r²SCAN gives Pd3B (P6322) a formation energy per atom of -0.25 eV/atom. r2SCAN+rVV10 predicts that In3As4Br9 (R3m) has a formation energy per atom of -0.68 eV/atom. r²SCAN gives Sr5PtC2S2 (Cm) a formation energy per atom of -1.18 eV/atom. r2SCAN+rVV10 gives Ca2Bi2(PO4)3Cl (P1) a formation energy per atom of -2.49 eV/atom. r2SCAN+rVV10 predicts that Y4As2Se3 (Immm) has a formation energy per atom of -2.01 eV/atom. r2SCAN+U+rVV10 gives Bi2Ni2O5 (P21212) a formation energy per atom of -1.19 eV/atom. r²SCAN gives boron trioxide (B2O3) (Imm2) a formation energy per atom of -2.48 eV/atom. In experiments on B2O3 (phase not stated), the formation enthalpy is -2.639 eV/atom (298 K). HSE06+D3 predicts that In2Ge3Sb2 (Pm) has a formation energy per atom of 0.00 eV/atom. r²SCAN gives Cr2GeN (Cmcm) a formation energy per atom of -0.35 eV/atom. r²SCAN gives Li5Cu14Au4As2Cl3 (P4/mmm) a formation energy per atom of -0.54 eV/atom. r2SCAN+rVV10 predicts that WMoO5 (P21/c) has a formation energy per atom of -2.23 eV/atom. r²SCAN predicts that Ti4Mn3Al (P4/mmm) has a formation energy per atom of -0.22 eV/atom. r2SCAN+rVV10 predicts that IrV2O7 (P21/m) has a formation energy per atom of -1.87 eV/atom. r2SCAN+rVV10 predicts that Ga2SiTe5 (P21) has a formation energy per atom of -0.24 eV/atom. r2SCAN+rVV10 predicts that Bi2Cu2Se5 (P-3m1) has a formation energy per atom of -0.27 eV/atom. r2SCAN+rVV10 gives Ag3AlP2 (P1) a formation energy per atom of -0.18 eV/atom.